At the DFT-r2SCAN level, Cr4InAlC2 (P-6m2) shows a L* of 77, a CIELAB a* (+ red, − green) of 0.00, a colour coordinate b* of 8 and a C* value in CIELAB color space of 8. At the DFT-r2SCAN level, Ca2MgNi4Sb3 (#115) shows a L* of 73, a CIELAB a* (+ red, − green) of 3, a colour coordinate b* of 8 and a C* value in CIELAB color space of 8. According to DFT-r2SCAN, Au8In2Sn (Immm) has a L* of 88, a CIELAB a* (+ red, − green) of -1, a colour coordinate b* of 5 and a C* value in CIELAB color space of 5. According to r²SCAN+rVV10, La4Sb3N2 (#12) has a L* of 62, a CIELAB a* (+ red, − green) of 0.00, a colour coordinate b* of -2 and a C* value in CIELAB color space of 2. According to DFT-r2SCAN, Y3Al2Ge4 (P-1) has a L* of 80, a CIELAB a* (+ red, − green) of -1, a colour coordinate b* of 3 and a C* value in CIELAB color space of 3. According to DFT-r2SCAN, SrCuZn2 (#166) has a L* of 84, a CIELAB a* (+ red, − green) of -3, a colour coordinate b* of 6 and a C* value in CIELAB color space of 7. At the DFT-r2SCAN level, BaZnIn4 (#63) shows a L* of 87, a CIELAB a* (+ red, − green) of 1, a colour coordinate b* of 2 and a C* value in CIELAB color space of 2. At the DFT-r2SCAN level, Sr2Pt3ZnAl4 (#115) shows a L* of 85, a CIELAB a* (+ red, − green) of -2, a colour coordinate b* of 3 and a C* value in CIELAB color space of 4. According to DFT-r2SCAN, TiTa3Fe4 (#123) has a L* of 78, a CIELAB a* (+ red, − green) of 2, a colour coordinate b* of 0.00 and a C* value in CIELAB color space of 2. At the DFT-r2SCAN level, GdCu4Au (#216) shows a L* of 78, a CIELAB a* (+ red, − green) of -4, a colour coordinate b* of -2 and a C* value in CIELAB color space of 4. According to DFT-r2SCAN, Y4RuIn2 (#12) has a L* of 77, a CIELAB a* (+ red, − green) of 0.00, a colour coordinate b* of 2 and a C* value in CIELAB color space of 3. At the DFT-r2SCAN level, Mg6IrGa2 (#189) shows a L* of 86, a CIELAB a* (+ red, − green) of 1, a colour coordinate b* of 5 and a C* value in CIELAB color space of 5. At the DFT-r2SCAN level, LaScAgGa (F-43m) shows a L* of 72, a CIELAB a* (+ red, − green) of 6, a colour coordinate b* of -5 and a C* value in CIELAB color space of 8. According to DFT-r2SCAN, Ca3GaAl (Cmcm) has a L* of 82, a CIELAB a* (+ red, − green) of 1, a colour coordinate b* of 10 and a C* value in CIELAB color space of 10. According to DFT-r2SCAN, Ca8CuN2 (C2/m) has a L* of 66, a CIELAB a* (+ red, − green) of 3, a colour coordinate b* of 11 and a C* value in CIELAB color space of 11. At the DFT-r2SCAN level, BaScPt2Al (#119) shows a L* of 75, a CIELAB a* (+ red, − green) of 5, a colour coordinate b* of 15 and a C* value in CIELAB color space of 16. At the DFT-r2SCAN level, La2CuGa3 (#187) shows a L* of 74, a CIELAB a* (+ red, − green) of -1, a colour coordinate b* of 4 and a C* value in CIELAB color space of 5. At the DFT-r2SCAN level, ZrPt5Ga (#123) shows a L* of 82, a CIELAB a* (+ red, − green) of 0.00, a colour coordinate b* of -3 and a C* value in CIELAB color space of 3. At the DFT-r2SCAN level, Y5Pd2Bi (#140) shows a L* of 72, a CIELAB a* (+ red, − green) of 6, a colour coordinate b* of 12 and a C* value in CIELAB color space of 13. At the DFT-r2SCAN level, Ca2Pd3Al (#166) shows a L* of 84, a CIELAB a* (+ red, − green) of -1, a colour coordinate b* of 17 and a C* value in CIELAB color space of 17. At the DFT-r2SCAN level, LaCo4P12 (#204) shows a L* of 73, a CIELAB a* (+ red, − green) of -1, a colour coordinate b* of -6 and a C* value in CIELAB color space of 6. According to DFT-r2SCAN, ordered Ni3Ga0.5Al0.5 (#123) has a L* of 86, a CIELAB a* (+ red, − green) of -2, a colour coordinate b* of 4 and a C* value in CIELAB color space of 5. At the DFT-r2SCAN level, Nb2Pd8In (C2/m) shows a L* of 80, a CIELAB a* (+ red, − green) of 1, a colour coordinate b* of 1 and a C* value in CIELAB color space of 1. According to DFT-r2SCAN, Mg4Pt3Au (#166) has a L* of 89, a CIELAB a* (+ red, − green) of -4, a colour coordinate b* of 5 and a C* value in CIELAB color space of 6.